DFT results

| compound | space group | method | remark | result |
|---|---|---|---|---|
| Y3AgZn | Cmcm | DFT (r2SCAN) | - | partial DOS of Y 4d states at EF per eV and Y atom 0.89; partial DOS of Ag 4d states at EF per eV and Ag atom 0.075; partial DOS of Zn 3d states at EF per eV and Zn atom 0.010 |
| AgInF4 | P21/c | DFT (r2SCAN) | - | number of electrons in occupied 2p states per F atom 5.6; DOS-weighted average of E − E_VBM over occupied F 2p states -4.48 eV |
| Rh4Zn3Sn | R-3m | DFT (r2SCAN) | - | shear elastic modulus 82.8 GPa; Young's modulus (Y) 217 GPa; Poisson's ratio 0.31; mass density 10.7 g/cm³; bulk modulus B 192 GPa; universal elastic anisotropy index 0.35 |
| Ni2SnBi | Pmmn | DFT (r2SCAN) | - | number of electrons in occupied 6s states per Bi atom 1.8; centre of gravity of the occupied Bi 6s states with respect to the Fermi energy -11.32 eV; number of electrons in occupied 6p states per Bi atom 3.3; centre of gravity of the occupied Bi 6p states with respect to the Fermi energy -3.61 eV |
| LiAc4CuO8 | Cmmm | DFT (r2SCAN) | - | minimum Cu–O interatomic distance 1.89 Å; minimum Li–O interatomic distance 2.24 Å; minimum Ac–O interatomic distance 2.46 Å |
| BaPaTaO6 | P-31c | DFT (r2SCAN) | - | number of electrons in occupied 5d states per Ta atom 2.3; DOS-weighted average of E − E_VBM over occupied Ta 5d states -3.24 eV; number of electrons in occupied 2p states per O atom 4.8; DOS-weighted average of E − E_VBM over occupied O 2p states -1.89 eV |
| LaAuSnTe3 | P21/m | r2SCAN+rVV10 | - | atomic volume 31.2 Å³ per atom |
| ordered SnTe0.5Se0.5 | Pmc21 | r2SCAN+rVV10 | - | DOS-weighted average of E − E_VBM over occupied Te 5p states -2.72 eV; number of electrons in occupied 4p states per Se atom 4.5; DOS-weighted average of E − E_VBM over occupied Se 4p states -2.97 eV |
| KBaCrS4 | P21/m | r2SCAN+rVV10 | - | saturation magnetization 0.063 T; spin polarisation at the Fermi level 100 % |
| Mg2AgAl3 | R-3m | DFT (r2SCAN) | - | ΔEf -0.05 eV atom⁻¹ |
| Sr4MnRe2O12 | R-3m | r2SCAN+U | - | density of states effective mass for electrons 3.9 m0; 300 K effective density of conduction-band states NC 1.9e+20 cm⁻³; gap to the next-higher conduction band in the same spin channel 0.01 eV; effective mass of a hole (m*h) 11 m0; valence-band density-of-states effective mass 22 m0; valence band effective density of states Nv at 300 K 2.5e+21 cm⁻³ |
| MnRhPtAl | I-4m2 | DFT (r2SCAN) | metallic, and in good metals electrons carry most of the heat | ratio of bulk to shear moduli (K/G) 2.32; longitudinal sound velocity 5.27 km s⁻¹; transverse speed of sound 2.76 km s⁻¹; mean sound velocity vm 3.09 km s⁻¹; Debye temperature TD 381 K; amorphous limit of the lattice thermal conductivity 1.0 W/m·K |